At the HSE06 level, a Cd-on-Al substitution in α-Al2O3 (charge state -1) shows a smallest eigenvalue of the on-site force-constant matrix of Cd of 11.9 eV/Å², a middle eigenvalue of the on-site force-constant matrix of Cd of 25.3 eV/Å² and an on-site force constant of Cd along the stiffest direction of 25.3 eV/Å². According to PBEsol, Cd on a lattice site in C (Fd-3m) (charge state -2) (remark: from a small supercell, whose images affect the defect strongly) has an isotropic on-site force constant of Cd of 41.5 eV/Å². According to r2SCAN, Cd on Zn's site in ZnTe (F-43m) (neutral) (remark: a lower structure may have been missed; this charge state may not be the stable one) has an isotropic on-site force constant of Cd of 5.5 eV/Å². According to HSE06, a Cd-on-Mg substitution in MgO (magnesium oxide) (charge state q = 0) has an isotropic on-site force constant of Cd of 15.9 eV/Å².